First-principles data

am-InGaZnO4, H atom (neighbours Zn at 1.78 Å (which has 4 O), Zn at 1.84 Å (4 O); nearest O at 2.36 and 2.58 Å) with the most spin in its sphere at an O vacancy holding two H (charge +1; as two H on metals; the missing O was bonded to 2 In, 1 Ga and 1 Zn; nearest metals Ga at 2.1 Å, In at 2.2 Å, Zn at 2.3 Å, In at 2.5 Å and Zn at 3.2 Å) / HSE06 on r2SCAN geometries (remark: a learned potential made the glass; the structure isn't a minimum in HSE06; this form is never the stable one in HSE06) / l = 0 component of the spin population in the atom's PAW augmentation sphere 0.224 electrons